First-principles data

With DFT-r2SCAN, we obtain for Heusler Au$_2$InSc a states at Fermi level with spin-orbit coupling of 0.44 per eV per atom.
Calculations on Ti3TaN (space group C2/m) with DFT-r2SCAN yield a states at Fermi level with spin-orbit coupling of 0.64 per eV per atom and a cohesive energy with spin-orbit coupling of 6.05 eV/atom.
Calculations on Sr8RhAgAu2 (space group P2/m) with DFT-r2SCAN yield a states at Fermi level with spin-orbit coupling of 0.63 per eV per atom.
Calculations on platinum copper silicide (PtCu$_4$Si) (space group C2/m) with DFT-r2SCAN yield a states at Fermi level with spin-orbit coupling of 0.34 per eV per atom and a cohesive energy with spin-orbit coupling of 4.40 eV/atom.
Calculations on PSe$_3$U$_4$ (space group P2/m) with DFT-r2SCAN yield a states at Fermi level with spin-orbit coupling of 0.53 per eV per atom.
Calculations on intermetallic Sr$_2$AuGa$_5$ (space group Cmcm) with DFT-r2SCAN yield a states at Fermi level with spin-orbit coupling of 0.36 per eV per atom.
Calculations on ytterbium osmium fluoride (YbOsF$_6$) (space group Fm$\bar{3}$m) with DFT-r2SCAN yield a states at Fermi level with spin-orbit coupling of 1.30 per eV per atom.
Calculations on intermetallic BaMg$_2$PtAu (space group I4mm) with DFT-r2SCAN yield a states at Fermi level with spin-orbit coupling of 0.40 per eV per atom.
Calculations on BiSb$_2$Te$_3$ (space group P$\bar{3}$m1) with r²SCAN+rVV10 yield a states at Fermi level with spin-orbit coupling of 0.04 per eV per atom.
With r²SCAN+rVV10, we obtain for palladium indium telluride (PdInTe$_4$) (space group C2/m) a states at Fermi level with spin-orbit coupling of 0.45 per eV per atom.
Calculations on intermetallic Y$_2$PtZn$_2$ (space group C2/m) with DFT-r2SCAN yield a states at Fermi level with spin-orbit coupling of 0.69 per eV per atom and a cohesive energy with spin-orbit coupling of 3.99 eV/atom.
Calculations on intermetallic Ti$_2$Sn (space group Pnma) with DFT-r2SCAN yield a states at Fermi level with spin-orbit coupling of 0.55 per eV per atom.